Computed values

One impact of a neutral 50 eV Ar atom on Br/Si(100)-(2×1) (two Br per dimer, one on each atom) (incident along the normal, aimed at a point 0.1 Å from the highest atom, which is Br, on a line that passes 0.10 Å from Br 2.1 Å above the top and 0.70 Å from Si at the top, slab at 0 K) was studied in RPBE on r2SCAN geometries (remark: not checked against measurements; one trajectory, not a mean), where its net energy change of the relaxed slab plus any departed species at rest, relative to the pristine slab and the free projectile equals 6.33 eV.